Computed values

ZrZnAl2 [P4/mmm] by r2SCAN+SOC -> E_form -0.52 eV atom⁻¹
In3BP3Sb [Amm2] by AM05 -> E_form -0.01 eV atom⁻¹
PdInO2 [P63/mmc] by HSE06 hybrid DFT (remark: doubtful: it includes the strain energy of another functional's geometry) -> E_form -1.04 eV atom⁻¹
ordered Sb1.5As2.5Ga [R3m] by r2SCAN meta-GGA (remark: doubtful: it relaxed to a cell whose proportions differ from the given one's by over 8%) -> E_form -0.02 eV atom⁻¹